Computed values

Nb4V2Si5(001) surface (space group Ibam) by r2SCAN -> surface energy σ 2.26 J/m²
ScPdZn(001) surface (space group Cmcm) by r2SCAN -> surface energy σ 1.48 J/m²
Zr4Ir2N(110) surface (space group Fd-3m) by r2SCAN -> surface energy σ 2.16 J/m²
zinc-blende GaAs (space group F-43m), (331) surface by r2SCAN (remark: may be polar) -> surface energy σ 0.98 J/m² [lab value: GaAs (F-43m): surface energy 0.87 J/m² ((110) face, fracture energy, fracture experiments)]
ScCo3Zn9(11-1) surface (space group C2/m) by r2SCAN -> surface energy σ 1.44 J/m²
Pt2Mo-type MoNi2(015) surface, no spin by r2SCAN -> surface energy σ 2.92 J/m²
CaNbN2(10-14) surface (space group R-3m) by PBEsol -> surface energy σ 0.93 J/m²
BaZnBi2(103) surface (space group I4/mmm) by r2SCAN -> surface energy σ 0.42 J/m²